| Compound | Functional | Remark | Result |
|---|---|---|---|
| one C atom on unsupported pristine monolayer MoS2 in the 1H phase | HSE06-D3(BJ) on r2SCAN+rVV10 geometries | r2SCAN+rVV10 missed the one such barrier measured; bonds of the sheet break open; a trap on the path costs more to leave; only between two bound sites, not for getting free; partly strain, at r2SCAN+rVV10's lattice constant | energy barrier for passing through the sheet from the landing site 0.70 eV |
| single Sc atom on free-standing monolayer 1H-MoTe2 with a single Mo vacancy | r2SCAN+rVV10 | not checked against measurements; a trap on the path costs more to leave; leaving the opening costs more | energy barrier for passing through the monolayer from the landing site 0.18 eV |
| one F atom on unsupported pristine monolayer WSe2 in the 1H phase | RPBE-D3(0) on r2SCAN+rVV10 geometries | r2SCAN+rVV10 missed the one such barrier measured; the atom probably desorbs more easily than it passes; partly strain, at r2SCAN+rVV10's lattice constant | energy barrier for passing through the sheet from the landing site 3.44 eV |
| one Ta atom on free-standing pristine monolayer 1H-WSe2, at 2% biaxial tension | HSE06+rVV10 on r2SCAN+rVV10 geometries | not checked against measurements; the top is a crossing of two electronic states; a trap on the path costs more to leave; assumes that the spin changes freely | energy barrier for passing through the monolayer from the landing site 0.25 eV |
| single Ga atom on suspended 1H-MoS2 monolayer with three S-column vacancies surrounding a single ring | rev-vdW-DF2 on r2SCAN+rVV10 geometries | not checked against measurements; leaving the opening costs more | energy barrier for passing through the monolayer from the landing site 1.11 eV; through-plane migration barrier across the sheet from the deepest site 0.98 eV |
| single Sn atom on freestanding monolayer 1H-WS2 with one W and its six coordinating S atoms removed | r2SCAN+rVV10 | not checked against measurements; the empty opening is metastable; the atom falls into the opening, which then holds it; leaving the opening costs more | energy barrier for passing through the monolayer from the landing site 0.00 eV |
| Ca adatom on a free-standing 1T-HfSe2 monolayer containing a single top-layer Se vacancy | r2SCAN+rVV10 | not checked against measurements; may not be converged | permeation barrier through the sheet from the upper side, relative to the adsorption site where the atom lands 3.30 eV; crossing barrier from the lower face to the upper face, with the landed adatom as initial state 2.99 eV |
| one Sr atom on suspended single-layer 1H-MoTe2 with two vertically aligned Te vacancies, one per face | RPBE on r2SCAN+rVV10 geometries | not checked against measurements; leaving the opening costs more | energy barrier for passing through the monolayer from the landing site 1.76 eV; through-plane migration barrier across the sheet from the deepest site 1.96 eV |